According to PET-OMat-S (machine-learned potential), La2AsTe (R-3m) ((11-20) in-plane biaxial strain of -0.5%) has a volume of 31.6 Å^3/atom.